{"compound": "product complex of the gas-phase silylation Ni(EtCp)2 + SiH4 → Ni(EtCp)(SiH3) + EtCpH", "system": "triplet; EtCpH: 1-ethylcyclopentadiene", "method": "ωB97X-D3(BJ)", "Ni-C distance (bond that the reaction breaks) [Å]": 2.43, "Ni-C Mayer bond order (bond that the reaction breaks)": 0.45, "H-Si distance (bond that the reaction breaks) [Å]": 2.65, "H-Si Mayer bond order (bond that the reaction breaks)": 0.00, "Ni-Si distance (bond that the reaction forms) [Å]": 2.34, "Ni-Si Mayer bond order (bond that the reaction forms)": 0.91}